DFT results

a ferroelectric Pca2_1 Hf0.5Zr0.5O2(001) film sandwiched between O-terminated RuO2(100) electrodes under short-circuit conditions (8 cation planes thick, ordered alloy, rutile RuO2 strained to fit the film, abrupt single-domain model, polarization counted from cubic fluorite, with 1/2 N added for each outermost cation at its top interface, polarized toward the top interface, at the interface that the polarization points toward) was studied in r²SCAN+rVV10 (remark: not checked against measurements; the film reconstructed here), where its distance from the film's outermost cations to the electrode's first plane equals 1.66 Å, its buckling of the electrode's first plane equals 0.46 Å, its Bader charge of the nearer half of the electrode equals -1.69 e/nm², its mean Bader charge of the film's outermost N equals -0.39 e, its mean Bader charge of the film's outermost O equals -1.18 e and its greatest height of the film's N beyond its outermost cations equals 1.56 Å. a slab of hexagonal wurtzite Al0.67Sc0.33N(0001) in contact on both sides with the (0001) surface of short-circuited ruthenium electrodes (8 cation planes thick, ordered alloy with zigzag chains of the rarer cation, hcp Ru strained to fit the film, abrupt single-domain model, with 1/3 N removed for each outermost cation at its top interface, polarized toward the top interface, at the interface that the polarization points away from) was studied in r²SCAN+rVV10 (remark: not checked against measurements), where its distance from the film's outermost cations to the electrode's first plane equals 2.56 Å, its buckling of the electrode's first plane equals 0.22 Å, its Bader charge of the nearer half of the electrode equals 1.88 e/nm², its mean Bader charge of the film's outermost N equals -1.93 e and its greatest height of the film's N beyond its outermost cations equals 0.81 Å. Within r²SCAN+rVV10, a wurtzite AlN(0001) film sandwiched between two Cr(111) electrodes under short-circuit boundary conditions (8 cation planes thick, bcc Cr strained to fit the film, abrupt single-domain model, at the interface that the polarization points toward) (remark: not checked against measurements; an electrode reconstructed; the film reconstructed here) is found to have a distance from the film's outermost cations to the electrode's first plane of 1.86 Å, a buckling of the electrode's first plane of 0.40 Å, a Bader charge of the nearer half of the electrode of -3.00 e/nm², a mean Bader charge of the film's outermost N of -2.38 e and a greatest height of the film's N beyond its outermost cations of -0.48 Å. a RuAl(110)/FE-Hf0.5Zr0.5O2(001) (Pca2_1)/RuAl(110) junction at zero bias (short circuit) (8 cation planes thick, ordered alloy, CsCl-type RuAl strained to fit the film, abrupt single-domain model, polarization counted from cubic fluorite, with 1 O added for each outermost cation at its top interface, polarized away from the top interface, at the interface that the polarization points away from) was studied in r²SCAN+rVV10 (remark: not checked against measurements; an electrode reconstructed), where its distance from the film's outermost cations to the electrode's first plane equals 2.88 Å, its buckling of the electrode's first plane equals 0.76 Å, its Bader charge of the nearer half of the electrode equals 13.76 e/nm², its mean Bader charge of the film's outermost O equals -1.39 e and its greatest height of the film's O beyond its outermost cations equals 1.85 Å.